First-principles data

CdSeTe₄Zn₄ (R3m) (-2.4% biaxial strain parallel to (101̄0)) was studied in HSE06, where its strain perpendicular to the (101̄0) plane equals 2.035 %.
Zn2Ga2O5 (R3m) (+1.5% biaxial strain in the (10-10) plane) was studied in HSE06, where its strain perpendicular to the (101̄0) plane equals -1.598 %.
Within r2SCAN, Sr3V2O8 (R-3m) (-1.5% biaxial strain in the (10-10) plane) is found to have a strain perpendicular to the (101̄0) plane of 1.496 %.
LaLiSTe (R-3m) (-0.75% biaxial strain in the (10-10) plane) was studied in HSE06, where its strain perpendicular to the (101̄0) plane equals 0.697 %.
Within r2SCAN, O₅SeTi₆ (P6̄2m) (-1% biaxial strain parallel to (101̄0)) is found to have a strain perpendicular to the (101̄0) plane of 0.719 %.
Within r2SCAN, Sc₂SiTe (R3̄m) (+2% biaxial strain parallel to (101̄0)) is found to have a strain perpendicular to the (101̄0) plane of -1.453 %.
Within r2SCAN, S₂Se₂Sn₅Te (R3m) (+1.2% biaxial strain parallel to (101̄0)) is found to have a strain perpendicular to the (101̄0) plane of -0.942 %.
rhombohedral aluminum carbide (-1% biaxial strain parallel to (101̄0)) was studied in r2SCAN, where its strain perpendicular to the (101̄0) plane equals 0.516 %.